MnSn$_{2}$ [I4/mcm] was studied in LDA, where its magnetic moment equals 0.65 μ_B/atom. Within vdW-DF2, RuFe [Pm-3m] is found to have a magnetic moment of 1.59 μ_B/atom. Co2NBr [P3m1] was studied in PBEsol (remark: doubtful), where its magnetic moment equals 0.24 μ_B/atom. Within PBEsol, Pr$_{2}$CuO$_{4}$ [I4/mmm] is found to have a magnetic moment of 0.50 μ_B/atom.